First-principles data

1. trigonal AsCsHNa (P3m1): r²SCAN+rVV10 density 3.39 g/cm^3, E_hull (compound itself excluded from the hull) -5 meV per atom, E_coh 2.30 eV atom⁻¹